With r²SCAN, we obtain for CaY3 [P-6m2] a resistivity times mean free path along worst axis of 133 ×10⁻¹⁶ Ω m² and a spin polarisation of current of 13 %.
Calculations on LaMg2InSn [Cmcm] with r²SCAN yield a resistivity times mean free path along worst axis of 33.1 ×10⁻¹⁶ Ω m².